compound  symmetry  method  remark  effective mass of electrons [m_0]
Be4Sn4P6BiSb  P1  optB86b-vdW  doubtful: the gap is so narrow that the bands may be inverted  0.39
CaTlBr3  P2_1/m  TASK  doubtful  0.84
RbLiH2Br4  I222  DFT (PBEsol)  -  0.37
RbTlI2  R-3m  mTASK  -  0.67
In3Ga4P2As5  Cm  r2SCAN+D3(BJ)-ATM  -  0.05
ScCuSSe  C2/m  DFT (r2SCAN)  -  0.97
MgLi2SiSe4  I-42m  hybrid DFT (HSE06)  -  0.25
ordered Sr0.75Ca0.25S  P4/mmm  DFT (PBEsol)  doubtful  0.40